DFT results

Compound  Symmetry  System  Method  Remark  Direct multiphonon capture cross-section at 300 K (hole capture at charge +1) [cm²]  Direct multiphonon capture cross-section at 150 K (hole capture at charge +1) [cm²]  Direct multiphonon capture cross-section at 450 K (hole capture at charge +1) [cm²]  Direct multiphonon capture coefficient at 300 K (hole capture at charge +1) [cm³/s]  Activation energy of the capture cross-section near 300 K (hole capture at charge +1) [eV]
wurtzite GaN  P63mc  Zn on Ga's site next to a vacancy of N, net spin 0 μB at charge +2 and 1 μB at charge +1  HSE06 + one-dimensional multiphonon theory  one charge is never the lowest (negative U); such values missed their lab check badly, and real capture can be far faster  5.3e-18  1.3e-18  9.4e-18  5.4e-11  0.04